DFT results

CsGaSb4 (Pnma) by r2SCAN+rVV10 → theoretical density 5.41 g/cc, energy relative to competing phases -44 meV per atom, energy of cohesion 2.84 eV per atom